Computed values

According to r2SCAN+rVV10//rev-vdW-DF2, the reaction HfCpCl3* + Si* → HfCpCl2* + SiCl* on Si-terminated HfSi(210) (axes b < c < a) (remark: this method puts whole depositions too far uphill) has a reaction energy at infinite separation of the adsorbed species of 0.22 eV.
At the ωB97M-V/SMD//B3LYP-D4 level, the aqueous cleavage of the Si-Si bond of Si(OH)2-Si on an edge of a ten-atom cage cut from silicon and capped with H, as on a (100) face (a cluster model of silicon) by acid hydrolysis with H3O⁺ (3 further explicit waters, etchant at 1 mol/L, direct path with no adduct) (remark: this method missed its lab check; the change with temperature is unreliable; probably too high, as the hydronium must stay beside the bond) shows a largest free energy barrier at 80 °C measured from the reactants or any preceding minimum of 133.1 kJ mol⁻¹, a log₁₀(k_TST/s⁻¹) per bond (80 °C, [etchant] = 1 M) of -6.8, a largest free energy barrier at 160 °C measured from the reactants or any preceding minimum of 151.8 kJ mol⁻¹ and a log₁₀(k_TST/s⁻¹) per bond (160 °C, [etchant] = 1 M) of -5.4.
At the HSE06 on r2SCAN geometries level, a Zn atom (bonded to 5 O; 3.84 Å from the defect) at an O vacancy holding one H (charge -1; as H on metal; the missing O was bonded to 1 In, 1 Ga and 1 Zn; nearest metals Ga at 1.6 Å, In at 1.9 Å, Zn at 1.9 Å, Ga at 3.2 Å and In at 3.5 Å) in amorphous InGaZnO₄ cooled from the melt at 3 K/ps (remark: such values missed their lab check; a learned potential made the glass; metals trap two of the electrons, and in HSE06 such forms are almost never as stable as charge +1; includes a lasting rearrangement of the glass) shows a C_Q (e²qQ/h) of ⁶⁷Zn of -37.1 MHz.
At the rev-vdW-DF2 level, an ordered monolayer of the carboxylic acid C7H5F9O2 (R-COOH → RCOO* + H*, R = 1H,1H,2H,2H-perfluorohexyl, H* on a surface anion) on bare monoclinic HfO2(001) (1.9 molecules per nm², 1 per cell) (remark: this kind of calculation missed its lab check; such changes were mostly too negative; the surface may rebuild to a lower form; includes a rearrangement of the surface) shows a surface-dipole contribution to the work function change on coating (vacuum-level step, no band bending) of -0.25 eV.
At the r2SCAN+rVV10 level, SiMe3(NMe2) adsorbed on hydroxylated tetragonal SrTiO3(001), SrO-ended, with 3.3 OH that bridge two Sr and 3.3 lattice OH per nm² (coverage 0.83 per nm², intact) (remark: not checked against measurements; the real surface's reconstruction is left out; the surface is metastable, as it has a lower form; a bond of the surface opens) shows an E_slab+ads − E_slab − E_ads,free of -0.89 eV.
At the r2SCAN with a full core hole level, an O atom (neighbours Zn at 1.90 Å (which has 4 O), Zn at 1.95 Å (4 O), Zn at 2.01 Å (4 O), In at 2.16 Å (5 O)) in amorphous oxide of In and Zn in the atomic ratio 1:3 (defect-free, quenched sample 7, 1 eV broadening, energy scale calibrated to ZnO's measured peak) (remark: such values missed their lab check; a learned potential made the glass) shows an onset energy of the oxygen K-edge NEXAFS spectrum at the 0.25 Mb level of 532.17 eV, a spectral centroid E_c of the oxygen K-edge absorption in the range 528 to 548 eV of 538.53 eV, an oxygen K-edge absorption peak energy (1st of 2 peaks) of 537.1 eV and a position of the 2nd of 2 oxygen K-edge absorption peaks of 541.5 eV.
According to DFT (PBEsol), polar o-HfO₂ co-doped on the cation sublattice with Ba (3.12%) and Ta (6.25%) (stress-free, one quasi-random Hf29Ta2BaO64 cell) (remark: not checked against measurements) has an a-axis lattice constant of 5.246 angstrom, a unit-cell dimension along the b axis of 5.037 angstrom and a c-axis length of 5.063 angstrom.
According to TASK on r2SCAN+rVV10 geometries, a polar orthorhombic Hf₀.₅Zr₀.₅O₂(111) thin film (space group Pca2_1) with iridium (111) top and bottom electrodes shorted together (6 cation planes thick, ordered alloy, fcc Ir strained to fit the film, abrupt single-domain model, polarization counted from cubic fluorite, with 1/2 O removed for each outermost cation at its top interface, polarized toward the top interface) (remark: not checked against measurements) has a Φ_n(top interface) − Φ_n(stoichiometric top interface) of -0.36 eV.
At the r2SCAN meta-GGA level, the N PKA in BN (hexagonal BN structure, bonded to 3 B, 192-atom cell at 0 K, at r2SCAN+rVV10's lattice, kicked along [1 -0.55 -0.45 -0.43], 45° from pointing at a bonded neighbour, on a line that passes 0.6 Å from the N atom 5.0 Å ahead, one trajectory after a recoil of 24.8 eV) (remark: not checked against measurements) shows a trajectory maximum of E_pot − E_pot(perfect crystal) of 18.49 eV.
According to r2SCAN meta-GGA, W dissolved in HfC (hafnium carbide) in Fm-3m, no. 225 (rich limits set by the pure elements or spontaneous vacancies, ignoring other compounds) (remark: not checked against measurements) has an equilibrium activation energy for diffusion by the interstitial mechanism, relative to its most stable site (Hf-rich limit) of 10.07 eV and an equilibrium activation energy for diffusion by the interstitial mechanism, relative to its most stable site (C-rich limit) of 11.52 eV.
At the binary-encounter-Bethe (BEB) theory on G0W0 levels//ωB97X-D3(BJ) level, gaseous Ni(OH)(dmap) (name: (1-dimethylamino-2-propoxo)(hydroxo)nickel) (remark: not checked against measurements) shows a σ_max (total electron-impact ionization) of 23.5 Å² and an energy of the electron-impact ionisation cross-section maximum of 88 eV.
According to PBE0-D3(BJ)/SMD//B3LYP-D4, the wet-etch reaction in which aqueous OH⁻ breaks the Si-Si bond of silicon modeled as a SiH(SiH₃)₂-SiH₃ cluster (1 further explicit water, etchant at 1 mol/L, associative path) (remark: this method missed its lab check; with so few waters the separated reactants lie too high, so the etchant seems too reactive) has a ΔG_RC relative to isolated reactants (T = 25 °C) of 28.7 kJ mol⁻¹, a Gibbs free energy of the first transition state (Si-O bond formation) relative to the separated reactants at 25 °C of 38.6 kJ mol⁻¹, a free energy of intermediate 1 (adduct) at 25 °C with respect to the separated reactants of 10.7 kJ mol⁻¹, a free energy of the Si–Si cleavage transition state TS2 at 25 °C relative to the reactants at infinite separation of 26.0 kJ mol⁻¹, a second-intermediate free energy referenced to the free reactants (bond broken, entering group bonded to the centre, 25 °C) of 22.8 kJ mol⁻¹ and a TS3 free energy referenced to the free reactants (H transfer, 25 °C) of 22.2 kJ mol⁻¹.
At the DFT (PBEsol) level, the band of the Si-O stretch of OH bonded to Si (mixed with the Si-O stretch of O bonded to Hf and Si; the higher in wavenumber of 2 such; one mode per cell) at the reacting site after the step O-H* + O-HfI3* → (O)2HfI2* + HI (earlier: HfI4 binds at O-H and loses I as HI) on amorphous SiO₂ surface model (OH coverage = 4.1 nm⁻²) (1.5 nm² cell) (remark: not checked against measurements; one small patch, and a learned potential made the glass; the product may have lower forms; rough, from few k-points) shows an IR intensity per cell summed over both in-plane directions of 410 km/mol.
At the rev-vdW-DF2 level, the band of the rock of CH3 bonded to N (mixed with the bend of OH bonded to two Al; the 2nd highest in wavenumber of 3 such; 2 modes per cell) at the reacting site before the step O-H* + O-SiMe2(NMe2)* → (O)2SiMe2* + HNMe2 (earlier: SiMe2(NMe2)2 binds at O-H and loses NMe2 as HNMe2) on hydroxylated α-Al₂O₃(0001) surface with 15.3 bridging OH groups per nm² (1.4 nm² cell) (remark: not checked against measurements) shows an integrated IR absorption intensity per cell, polarised along the surface normal of 2.9 km/mol.
According to transition-state theory on RPBE with PBEsol's prefactor, a single Al adatom at an A step (with a square microfacet) of Ti(0001) (remark: the same calculation in r2SCAN+rVV10 missed its lab check on barriers; only a scale, as the barrier is under 3 kT) has a terrace hopping rate per path at 400 °C of 3.4e+11 s⁻¹.
According to harmonic transition-state theory on rev-vdW-DF2, IrF₆(ads) → IrF₅(ads) + F(ads) on Ir(211) at a CO precoverage of 7.3 nm⁻² (1.09 nm² cell) (remark: this method missed its lab check on clean surfaces' barriers; the layer has a lower arrangement that the search missed; the barrier may be too high, as the path starts above the reactants' lowest state; the layer rearranges into a higher form than its reference, and a lower one may exist; any barrier to entering the layer is left out; may be too fast, as any rise to the separated fragments isn't counted) has a log10 of the probability of reaction per impinging gas molecule at 300 °C, provided the layer does not block it of 0.0.
At the HISS level, O-vacancy defect near the interface of an amorphous HfO₂ film on amorphous Al₂O₃ (0.1 Å into the amorphous Al2O3 from interface 1, at a site bonded to 1 Al + 2 Hf) (remark: one site in one model; a nearby site is lower; a lower state of another sort isn't counted; the same calculation in HSE06 missed its lab check) shows an effective correlation energy U_eff at charge state 0 of 0.88 eV.
According to PBEsol ΔSCF on r2SCAN+rVV10 geometries, an N atom (in C2H6N; bonded to 2 C, and to Si of the surface) of reacted Hf(NMe2)4 (split into C6H17HfN3 (on N and Si), H (on N) and C2H6N (on Si)) on bare (10-10) β-Si₃N₄ (coverage 0.76 per nm²) (remark: its lab check passed, but had no case like this; other products may be lower) has a N 1s core ionization energy (relative to the vacuum level of the surface with no adsorbate, calibrated using one experimental peak) of 404.78 eV and a binding energy offset of the nitrogen 1s photoemission peak from the substrate's own peak of 1.12 eV.
At the r2SCAN meta-GGA level, a Ga dangling bond (backed by three N) with added OH near the interface of SiO2 on the polar faces of GaN (0.6 Å into the GaN from interface 1, the Ga face, (0001), of GaN against SiO2) (remark: one site in one model; one charge is only metastable; a lower structure may be missing; the passivant also bonds to other atoms; its depth differs with its charge; the same calculation in HSE06 missed its lab check) shows a thermodynamic charge-state transition energy (+2/+1) from the valence band top of GaN of -0.79 eV and a thermodynamic charge-state transition energy (+2/0) from the valence band top of GaN of -0.64 eV.
According to LAK ΔSCF on r2SCAN geometries, a Ga atom (with a share of the trapped electrons; neighbours O at 1.84, 1.89 and 1.92 Å; nearest metal Ga at 2.45 Å; 1.56 Å from the defect) at an O vacancy (charge 0; the missing O was bonded to 2 Ga and 1 Zn; nearest metals Ga at 1.6 Å, Ga at 1.6 Å, Zn at 2.3 Å, Ga at 2.9 Å and Ga at 3.2 Å) in amorphous Ga-Zn oxide (Ga:Zn = 5:1) (remark: not checked against measurements; a learned potential made the glass) has a Ga 2p BE shift vs. mean Ga BE of the defect-free film of -0.30 eV.
At the ωB97M-V/C-PCM//B3LYP-D4 level, the aqueous cleavage of the Ge-N bond of GeF3-NH2 (a cluster model of the oxidised surface of a nitride of Ge) by OH⁻ (3 further explicit waters, etchant at 1 mol/L, associative path) (remark: this method missed its lab check) shows a fourth transition-state free energy with respect to infinitely separated reactants (germanium–nitrogen bond cleavage, 25 °C) of -101.4 kJ mol⁻¹ and a Gibbs free energy of the product complex relative to the separated reactants at 25 °C of -130.1 kJ mol⁻¹.
According to HSE06 hybrid DFT, interstitial O near the interface of SiO₂ on the polar faces of Al₀.₂₅Ga₀.₇₅N (5.7 Å into the amorphous SiO2 from interface 2, the N face, (000-1), of Al0.25Ga0.75N against SiO2, bonded to 1 O + 1 Si at charge +1, bonded to 1 Ga + 1 Si at charge -2) (remark: one site in one model) has a net spin moment of the cell at charge 0 of 0.00 μ_B, a shortest bond length of the O atom, to O, charge state 0 of 1.443 angstrom and an IAO-based partial atomic charge on O at total charge 0 of -0.51 e.
At the RPBE at r2SCAN's lattice level, the B-N pair (B_Ga–Nᵢ) in wurtzite GaN in P6₃mc, no. 186 (charge +2, Cs symmetry) shows an average distance between the defect N atom and 2 neighboring N atoms of 1.402 angstrom and an average distance between the defect B atom and 3 neighboring N atoms of 1.462 angstrom.
At the r2SCAN meta-GGA level, a Si dangling bond (backed by three Si) near the interface of HfO2 on Si(001) (0.7 Å into the Si from interface 2, the lower (001) face of Si against HfO2, total charge 0, reaction: Si-H → H in one of that atom's back bonds) (remark: one path at one site in one model; the same calculation in HSE06 missed its lab check) shows an E_a (forward) of 1.24 eV.
According to DFT (PBEsol), a SnSiSeTe monolayer of the SnS structure type whose top side carries Si and Te and whose bottom side carries Sn and Se (in a form with no polar shift, on its own relaxed lattice) (remark: not checked against measurements; the gap closes, so it's sensitive to the k-mesh) has a relative energy E_rel with the polar configuration as reference of 12.65 meV per 4-atom cell.
According to optB88-vdW on rev-vdW-DF2 geometries, an ordered monolayer of the amine C10H6F17N (R-NH2 → RNH2*, R = 1H,1H,2H,2H-perfluorodecyl) on unmodified copper (100) (remark: this kind of calculation missed its lab check) has a packing density with the lowest energy per molecule among 2.25, 2.63 and 3.16 of 3.16 molecules/nm².
At the r2SCAN molecular dynamics level, the recoil ejection of SiH2F from the surface of Si(110), with one H on each top Si atom, then modified (added HF: 3.2 per nm²) (kick along the outward normal to the group SiH2F as a whole, which has 1 Si-Si bond to the surface and whose Si lies 0.95 Å below the highest atom, 1.25 nm² cell at 0 K, one trajectory after a recoil of 5.3 eV) shows a net spin moment inside the atomic spheres of the SiH₂F at 148.3 fs of 0.39 μ_B.
At the r2SCAN meta-GGA level, AlP (F-43m) at a substitutional O doping level of 7.6×10²⁰ cm⁻³ (P-site dopant fraction x = 3.12%) (periodic array of neutral dopants, at the undoped r2SCAN lattice, site symmetry 3m) (remark: not checked against measurements) shows an avg. NN bond length at the O atom of 2.225 angstrom, a shortest O nearest-neighbor distance of 1.909 angstrom, a maximum nearest-neighbor (NN) distance d_max of O of 3.173 angstrom, a displacement of the O atom from its ideal lattice site of 0.66 angstrom, a total spin moment per impurity of 1 μ_B and a mean nearest-neighbour distance at the substitution site in the pristine host of 2.372 angstrom.
According to HSE06-D3//r2SCAN+rVV10, aniline adsorbed on AlN(0001), with OH on three in four of the top Al atoms and H2O on the rest (coverage 1.00 per nm², intact) (remark: not checked against measurements; the slab has an unscreened polarization field; the surface is metastable, as it has a lower form) has an E_slab+ads − E_slab − E_ads,free of -0.73 eV.
According to B3LYP-D4/C-PCM, the first transition state in the aqueous cleavage of the Si-Si bond of Si(SiH3)(OH)2-SiH3 (a cluster model of silicon) by F⁻ (2 further explicit waters, etchant at 1 mol/L, associative path; at this point: Si-F forms) has an internuclear distance of the scissile Si–Si bond to the leaving group of 2.337 angstrom, a magnitude of the imaginary frequency ν‡ of 48 1/cm, a Si-F distance (forming bond) of 2.349 angstrom and an entering group–reaction centre–leaving group angle of 73 degrees.
At the r2SCAN-D4/SMD//B3LYP-D4 level, the aqueous cleavage of the Si-C bond of Si(OH)3-CH2Si(OH)3 (a cluster model of SiC or SiCO) by acid hydrolysis with H3O⁺ (3 further explicit waters, etchant at 1 mol/L, an alternative to the lowest path found, direct path with no adduct) (remark: this method missed its lab check; probably too high, as the hydronium must stay beside the bond) shows a largest free energy barrier at 25 °C measured from the reactants or any preceding minimum of 147.7 kJ mol⁻¹.
According to HSE06-D3(BJ) on r2SCAN+rVV10 geometries, a ZrSSe (S-Zr-Se from the bottom) on SnS₂ bilayer with the top layer displaced halfway from the AbC AbC toward the AbC BcA stacking (sites lettered from the bottom, anions in capitals, strained to a common lattice) (remark: not checked against measurements) has an electrostatic potential difference (vacuum above minus vacuum below) of -24.5 mV.